First-principles data

- NiBa₂PoO₆ (space group C2/m): r2SCAN+U electron DOS effective mass 0.58 m₀, conduction-band effective DOS at 300 K 1.1e+19 cm^-3, energy separation to the next conduction band of the same spin 0.63 eV, mh* 2.2 m₀, mh* (DOS) 3.8 m₀, valence-band effective DOS at 300 K 1.9e+20 cm^-3
- PbYCuSe3 (space group Cmcm): r2SCAN meta-GGA electron DOS effective mass 2.3 m₀, conduction-band effective DOS at 300 K 8.7e+19 cm^-3, energy offset of the second conduction band from the first 0.19 eV, mh* 1.0 m₀, mh* (DOS) 1.5 m₀, valence-band effective DOS at 300 K 4.8e+19 cm^-3
- Mo₂OF₈ (space group C2/m): r2SCAN+U+rVV10 electron DOS effective mass 4.8 m₀, conduction-band effective DOS at 300 K 2.6e+20 cm^-3, energy separation to the next conduction band of the same spin 0.15 eV, energy of the opposite-spin conduction band minimum above the CBM 0.93 eV, mh* 18 m₀, mh* (DOS) 12 m₀
- Rb2HgAuI6 (space group C2/m): r2SCAN+rVV10 electron DOS effective mass 3.3 m₀, conduction-band effective DOS at 300 K 1.5e+20 cm^-3, energy separation to the next conduction band of the same spin 0.77 eV, mh* 2.6 m₀, mh* (DOS) 2.6 m₀, valence-band effective DOS at 300 K 1.1e+20 cm^-3